First-principles data

The 197Au Mössbauer spectrum of La-Ru-Au-In compound La2RuAuIn (space group #11) was studied in r²SCAN, where its Au Mössbauer ΔEQ equals 2.50 mm/s, its zz component of the Au electric-field-gradient tensor in its principal axis system equals 20.7 ×10²¹ V/m² and its Au-site field-gradient asymmetry parameter equals 0.96. Within r2SCAN+SOC, CoNiZn4 (space group Cmmm) is found to have a magnetocrystalline anisotropy K of 0.20 MJ/m³ and a magneto-crystalline anisotropy energy E_MCA of 0.11 meV per magnetic atom. Within r2SCAN+rVV10, Sr6PN2 (space group R-3) is found to have a magnetic moment per atom of 0.0 μB per atom. Within r²SCAN, Ti2MnCo3 (space group P63/mmc) is found to have a spin stiffness D of 751 meV Å² and a micromagnetic exchange stiffness of 16 pJ/m.